DFT results

When a single Mo adatom on Ta(110) with 0.25 ML Al substituted into the top layer is calculated with r²SCAN+rVV10 (remark: the added element's arrangement is assumed), the distance to the nearest Ta atom (at the easiest hop's saddle) is 2.41 Å, the height above the clean surface's outermost atom (at the easiest hop's saddle) is 1.77 Å, the Bader charge (at the easiest hop's saddle) is -0.79 e and the magnitude of its Hirshfeld spin moment (at the easiest hop's saddle) is 1.94 μB.